| formula | space group | case | theory | remark | surface energy [J/m^2] |
|---|---|---|---|---|---|
| BiMgNaSrTe(001) surface | P4/nmm, tetragonal | - | r²SCAN+rVV10 | - | 0.3 |
| Al₄Cu₃Mn(101̄4) surface | R3̄m, rhombohedral | - | r2SCAN | - | 1.4 |
| TeO2 | P21/c | (100) surface | r²SCAN+D4 | - | 0.3 |
| Gd3Y13O23 | P1 | (11-3) surface | r2SCAN | may be polar | 1.0 |
| Zr4V3CrAs4 | Pm | (10-2) surface | r2SCAN | - | 1.9 |
| InMg₃N₃(0001) surface | R3m, rhombohedral | - | r2SCAN | may be polar | 1.5 |
| Mn₇Nb₃V₂(101̄4) surface | R3m, rhombohedral | - | r2SCAN | - | 2.4 |
| LaSb₃TeTh₂(131̄) surface | Cc, monoclinic | - | r²SCAN+rVV10 | may be polar | 1.1 |
| Mg₃P₈Sr₄Zn₅(022̄1) surface | P3m1, trigonal | - | r2SCAN | - | 0.5 |
| Ni₃Sc₂Si(101̄1) surface | P6₃/mmc, hexagonal | spin-unpolarized | r2SCAN | - | 2.0 |
| Ba₂GeS₄(010) surface | Pnma, orthorhombic | - | r2SCAN | - | 0.3 |
| Ga8PbAs6Te | F-43m | (110) surface | r2SCAN | - | 0.5 |